- tetragonal BLiMgN2 [P4/nmm]: HSE06+D3 formation energy -0.84 eV per atom
- rhombohedral Au4Ca3 [R-3]: PBE formation energy -0.79 eV per atom